Computed values

compound  symmetry  theory  result
In4Sn  P3m1, No. 156  r2SCAN+rVV10  solar absorptance of a flat surface 9 %; plasmonic quality factor −ε_1/ε_2 at 633 nm 2.86; spectral reflectance at 633 nm 91 %; visible light transmittance of a film 10 nm thick 13 %; ΔR between polarizations at 633 nm 1 points; mean interband contribution to Im ε between 800 and 2500 nm 91.7
D022 NbPd3  I4/mmm, No. 139  r2SCAN+rVV10  solar absorptance of a flat surface 43 %; plasmonic quality factor −ε_1/ε_2 at 633 nm 0.00; spectral reflectance at 633 nm 56 %; visible light transmittance of a film 10 nm thick 14 %; ΔR between polarizations at 633 nm 1 points; mean interband contribution to Im ε between 800 and 2500 nm 18.2
Pd2As  Cmc21, No. 36  r²SCAN  solar absorptance of a flat surface 39 %; plasmonic quality factor −ε_1/ε_2 at 532 nm 0.18; spectral reflectance at 532 nm 55 %; visible light transmittance of a film 10 nm thick 24 %; ΔR between polarizations at 532 nm 5 points
Ti2AuN MAX phase  -  r2SCAN+rVV10  solar absorptance of a flat surface 41 %; plasmonic quality factor −ε_1/ε_2 at 633 nm 0.00; spectral reflectance at 633 nm 50 %; visible light transmittance of a film 10 nm thick 23 %; ΔR between polarizations at 633 nm 8 points; mean interband contribution to Im ε between 800 and 2500 nm 48.0
SrGa2Al2  I4/mmm, No. 139  r2SCAN+rVV10  solar absorptance of a flat surface 42 %; plasmonic quality factor −ε_1/ε_2 at 300 nm 0.91
ZrRu2Zn  Fm-3m, No. 225  r2SCAN+rVV10  solar absorptance of a flat surface 38 %; plasmonic quality factor −ε_1/ε_2 at 633 nm 0.00; spectral reflectance at 633 nm 46 %; visible light transmittance of a film 10 nm thick 30 %; ΔR between polarizations at 633 nm 0 points; mean interband contribution to Im ε between 800 and 2500 nm 64.4
Au3Zn  I4/mmm  r²SCAN  solar absorptance of a flat surface 23 %; plasmonic quality factor −ε_1/ε_2 at 300 nm 0.48; spectral reflectance at 300 nm 46 %; visible light transmittance of a film 10 nm thick 44 %
TiPd8  I4/mmm  r²SCAN  solar absorptance of a flat surface 31 %; plasmonic quality factor −ε_1/ε_2 at 633 nm 0.29; spectral reflectance at 633 nm 65 %; visible light transmittance of a film 10 nm thick 14 %; ΔR between polarizations at 633 nm 1 points; ω_p,mid/ω_p,max (principal values) 1